Simulation summary

## Ti4SnTe8 (I-4m2), neutral Te-on-Ti antisite, 26-atom cell
r²SCAN results
density of states within about 0.4 eV of the Fermi level: 0.519 states/eV per atom
spin polarisation near the Fermi level: 25.80 %
net spin moment of the cell: 2.967 μB
largest spin moment on one atom: 1.012 μB

## Ir3 Ru1 (Pm-3m), Fe substitutional on Ir, 1 of 24 replaced
HSEsol results
density of states within about 0.4 eV of the Fermi level: 0.649 states/eV per atom
spin polarisation near the Fermi level: -1.88 %
largest spin moment on one atom: 3.599 μB

## Cu7 Ni5 (C2/m)
r²SCAN+rVV10 results
density of states within about 0.4 eV of the Fermi level: 1.100 states/eV per atom

## SrRh6As4 (P-6m2), neutral Rh vacancy (11-fold site), 33-atom cell
r²SCAN results
density of states within about 0.4 eV of the Fermi level: 0.446 states/eV per atom

## C1 N2 Nb2 W1 (P-6m2), F substitutional on N, 1 of 8 replaced
GGA-PBEsol results
density of states within about 0.4 eV of the Fermi level: 0.337 states/eV per atom

## Ba5Mg4In4 (P-1), neutral H interstitial, 26-atom cell
GGA-PBEsol results
density of states within about 0.4 eV of the Fermi level: 0.781 states/eV per atom

## Ta2Si3Ge (Amm2)
GGA-PBEsol results
density of states within about 0.4 eV of the Fermi level: 0.279 states/eV per atom
highest zone-centre vibration of the computed cell: 339.0 cm⁻¹
energy of mixing from TaGe2 and TaSi2 in the I4/mmm structure: 14.17 meV/atom

## Ni9 Si2 Ta1 (P4/mmm), neutral Ta-site vacancy, supercell of 48 atoms
r²SCAN results
density of states within about 0.4 eV of the Fermi level: 0.653 states/eV per atom

## Co1 Mo1 Ta6 W4 (Imm2)
GGA-PBEsol results
density of states within about 0.4 eV of the Fermi level: 0.645 states/eV per atom
shear modulus (Hill average): 105.4 GPa
Young's modulus (Hill average): 277.9 GPa
highest zone-centre vibration of the computed cell: 232.7 cm⁻¹
energy of mixing from Ta6Mo5Co and Ta6W5Co in the Immm structure: 2.730 meV/atom
Poisson's ratio (Hill average): 0.318

## C2 Hf1 Si2 Ti3 (Pm), neutral Si-site vacancy (10-fold site), supercell of 32 atoms
rev-vdW-DF2 results
density of states within about 0.4 eV of the Fermi level: 0.462 states/eV per atom

## Pd2 Se3 Sn1 Te3 (Cm)
AM05 results
density of states within about 0.4 eV of the Fermi level: 0.468 states/eV per atom

## Co1 Ir2 Pt1 (R3m), neutral Co-site vacancy, supercell of 36 atoms
r²SCAN results
density of states within about 0.4 eV of the Fermi level: 1.075 states/eV per atom
spin polarisation near the Fermi level: -14.83 %
largest spin moment on one atom: 2.068 μB

## Ag1 Ti2 (I4/mmm), Sb substitutional on Ti, 1 of 18 replaced
BEEF-vdW results
density of states within about 0.4 eV of the Fermi level: 0.884 states/eV per atom

## Ni5Ge3 (P63/mcm), neutral Ni vacancy (8-fold site), 32-atom cell
MS-B86bl results
density of states within about 0.4 eV of the Fermi level: 0.410 states/eV per atom

## B5 Ir3 Mo2 (Imm2)
MS1 results
density of states within about 0.4 eV of the Fermi level: 0.337 states/eV per atom

## Ir1 La1 O6 Sb1 (P312), neutral O-site vacancy, supercell of 27 atoms
r²SCAN+D3(BJ) results
density of states within about 0.4 eV of the Fermi level: 0.250 states/eV per atom
spin polarisation near the Fermi level: -59.70 %
net spin moment of the cell: 3 μB
largest spin moment on one atom: 0.567 μB

## Au3 In2 Pt1 (C2/m), neutral Au-site vacancy (12-fold site), supercell of 36 atoms
r²SCAN results
density of states within about 0.4 eV of the Fermi level: 0.322 states/eV per atom

## Cu2 Hg1 S2 Sn1 Te2 (C2), Mg substitutional on Cu, 1 of 8 replaced
r²SCAN results
density of states within about 0.4 eV of the Fermi level: 0.213 states/eV per atom

## Al2 Mg1 Pd1 Pt2 Zr3 (Cm), neutral Al-site vacancy, supercell of 27 atoms
TM results
density of states within about 0.4 eV of the Fermi level: 0.636 states/eV per atom

## B1 W2 (I4/mcm), O substitutional on B, with 25% oxygen
HISS results
density of states within about 0.4 eV of the Fermi level: 0.360 states/eV per atom

## In2 La2 Ni1 Pt3 (P3m1), neutral In-site vacancy (next to 6 Pt), supercell of 32 atoms
HSE results
density of states within about 0.4 eV of the Fermi level: 0.415 states/eV per atom

## Ge1 Ni1 Ti1 (P31m), neutral Ge-site vacancy (next to 3 Ni and 6 Ti), supercell of 27 atoms
GGA-PBEsol results
density of states within about 0.4 eV of the Fermi level: 0.829 states/eV per atom

## C1 Hf2 N4 Ti3 (I4mm)
DFT-LDA results
density of states within about 0.4 eV of the Fermi level: 0.369 states/eV per atom

## Ni1 Pd1 Pt2 Zr4 (Pm)
N12 results
density of states within about 0.4 eV of the Fermi level: 0.862 states/eV per atom